Compound; Space group; Functional; Density ρ [g cm⁻³]; Energy relative to the most stable decomposition products [meV per atom]; Cohesive energy (E_coh) [eV/atom]; Total DOS at the Fermi energy [per eV per atom]
BaPt3Ag2; P6/mmm; r²SCAN; 12.86; 10; 4.60; 0.30